r²SCAN predicts that Ti10PbSi (space group C2/m) has a mean distance from Si to its 12 nearest neighbours of 2.899 Å and a mean distance from Pb to its 12 nearest neighbours of 2.938 Å.